Calculated properties

C dangling bond with three Si neighbors and an added F atom near the polar 4H-SiC/SiO$_2$ interface in model 3, 0.9 Å into the 4H-SiC from its (000$\bar{1}$) carbon-face interface with SiO$_2$ (interface 2) by HSE06 (remark: one site in one model) -> shortest bond distance from the F atom, to a neighbouring C, charge state 0 1.422 Å